DFT results

Crystal	Case	Method	Isotropic ¹¹B hyperfine coupling a [MHz]	Axial ¹¹B hyperfine coupling b (A∥ = a + 2b) [MHz]	Quadrupole coupling eQVzz/h of ¹¹B [MHz]	Net spin on the atom (in its Voronoi cell) [electrons]
zinc-blende boron nitride	Vac_B-O_N, charge 0, spin 1, about C3v symmetry, nucleus: B with 4 N at 1.56 Å, 2.88 Å from the atom with the most spin, mean of 6 alike	PBEsol on HSE06 geometries	-0.92	0.33	-0.04	-0.001